DFT results

crystal & space group & case & functional & result \\
\hline
Ca2SbN3 & C2/m, #12 & - & an independent-particle absorption spectrum (r²SCAN, shifted to HSE06's gap) & electronic permittivity by independent particles 6.23; spread of the onset of absorption between polarisations 0.13 eV; calculated height of the onset of absorption above the band gap 0.09 eV \\
Sc2O2S (scandium oxysulfide) & P63/mmc, #194 & gap: HSE06, wavelength: 589, thickness: 500 & r²SCAN with independent particles and HSE06's gap & electronic permittivity by independent particles 5.55 \\